First-principles data

Task: estimate the transition-state theory on rev-vdW-DF2//r²SCAN+rVV10 (no better than guessing on published processes) result for the initial uptake of MoOF4 after the inhibitor (dimethylamino)trimethylsilane (100 Pa; a full layer wherever it stays) on bare Mo(110) versus amorphous Si₃N₄ with 4.3 NH₂ and 4.3 NH per nm² (precursor partial pressure 10 Pa) (remark: this method missed its lab check on sticking probabilities; first steps on ideal surfaces, not a film's selectivity; one patch of a glass that a learned potential made; the slab has a lower form; this approach missed its lab check on selectivity; uptake on Mo(110) may be too high).
Answer: log10 of the relative uptake rate on Mo(110) versus Si₃N₄ at 250 °C 0.0, log10 of the relative uptake rate on Mo(110) versus Si₃N₄ at 400 °C 0.1 and log10 of the relative uptake rate on Mo(110) versus Si₃N₄ at 550 °C 0.2